Calculated properties

[r2SCAN+rVV10//rev-vdW-DF2] elementary step *Al(CH3CH(CH2)CH3)(acac) → *Al(CH3CH(CH2)CH3) + *acac on the Al/Ir termination of IrAl(110), acac: acetylacetonate (remark: this method puts whole depositions too far uphill): energy change of the surface reaction, each species adsorbed on its own = 0.95 eV
[rev-vdW-DF2] Re on W's site beside an adatom of H in free-standing monolayer 2H-WSe2: favoured charge state q for E_F in the middle of the gap = 0.00 e